Simulation summary

At the r2SCAN+rVV10 level, an iridium(111)/corundum-structured alumina(01−12) stack (remark: this method failed a lab check: a work of adhesion's change between two substrates) shows a work of separation of 1.38 J/m², a work of adhesion (at most twice the metal's surface energy) of 1.38 J/m² and a contact angle of 122 degrees.

According to r2SCAN+rVV10, Fd-3m LaMg2(100) on Ibam SiS2(010) (remark: this method failed a lab check: work of separation) has a work of separation of 0.485 J/m².

At the r2SCAN+rVV10 level, P-3m1 BaMg₂As₂(0001) covered by R-3 calcium hexafluoroplatinate (01-12) shows a work of separation of 2.08 J/m², a shortest distance across of 1.87 Å and an interface dipole of 1.48 eV.

According to r2SCAN+rVV10, P6₃/mmc Ta₂AlC(0001) covered by Pm-3m ScPt(111), coincidence cell 2 has a work of separation of 3.90 J/m², a shortest distance across of 2.55 Å and a contact potential of -0.805 eV.

According to r2SCAN+rVV10, P-4m2 InGaSb₂(112) [zincblende (110)] covered by Pm-3m cesium bromide (110) has a work of separation of 0.264 J/m², a shortest distance across of 2.89 Å and an interface dipole of -1.58 eV.

At the r2SCAN+rVV10 level, Pnma BaCu₂S₂(101) covered by P-3m1 lanthanum oxide (01-11) shows a work of separation of 1.14 J/m², a shortest distance across of 2.10 Å and an interface dipole of -1.47 eV.

According to r2SCAN+rVV10, Fm-3m CaTe(100) on F-43m InSb(110) has a work of separation of 0.431 J/m², a shortest distance across of 3.14 Å and an interface dipole of -0.756 eV.

According to r2SCAN+rVV10, I4/m Ti₅Se₄(110) covered by Cmcm yttrium monosilicide (111) has a work of separation of 1.20 J/m², a shortest distance across of 2.68 Å and a contact potential of 0.0484 eV.

At the r2SCAN+rVV10 level, Fm-3m niobium nitride (100) covered by P6₃/mmc Nb₄AlC₃(0001) shows a work of separation of 3.03 J/m², a shortest distance across of 2.16 Å and a contact potential of 1.36 eV.

At the r2SCAN+rVV10 level, C2/c Bi₂Se₃O₁₀(100) covered by Cmcm zirconium disilicide (021) (remark: this method failed a lab check: work of separation) shows a work of separation of 1.72 J/m².

According to r2SCAN+rVV10, P4₂/mnm molybdenum dioxide (100) covered by Im-3m tungsten(110), coincidence cell 2 has a work of separation of 3.22 J/m², a shortest distance across of 2.03 Å and a contact potential of -1.16 eV.

According to r2SCAN+rVV10, Fm-3m LiF(100) on Pm-3m BaSnO3(110), fit 4 has a work of separation of 0.547 J/m², a shortest distance across of 1.86 Å and an interface dipole of -1.17 eV.

According to r2SCAN+rVV10, F-43m aluminum antimonide (100) covered by Fd-3m germanium(100) has a work of separation of 1.39 J/m², a shortest distance across of 2.43 Å and an interface dipole of 0.0915 eV.

According to r2SCAN+rVV10, Pnma calcium hydride (001) covered by P6₃mc aluminum nitride (10-10) has a work of separation of 1.72 J/m², a shortest distance across of 1.68 Å and an interface dipole of 1.41 eV.

At the r2SCAN+rVV10 level, P-4m2 AlInAs₂(100) [zincblende (110)] covered by P4₂/mnm iridium oxide (101) (remark: this method failed a lab check: work of separation) shows a work of separation of 2.13 J/m².

According to r2SCAN+rVV10, I4/mmm SnF4(001) on P-6m2 InSe(0001) has a work of separation of 0.163 J/m², a shortest distance across of 2.94 Å and an interface dipole of 1.44 eV.